Calculated properties

amorphous In-Ga-O with In:Ga = 3:1, In atom (bonded to 4 O; to 5 O without the defect; 2.29 Å from the defect) at an O vacancy (charge 0; the missing O was bonded to 2 In and 1 Ga; nearest metals In at 1.6 Å, Ga at 1.6 Å, In at 2.3 Å, In at 3.2 Å and Ga at 3.5 Å)
functional: r2SCAN meta-GGA
remark: not checked against measurements; a learned potential made the glass; with the core hole its sign may differ
initial-state In 1s core-level binding energy shift relative to the In average in the defect-free film: 0.70 eV
initial-state indium 1s core-electron binding energy minus that of the same atom without the defect: 0.42 eV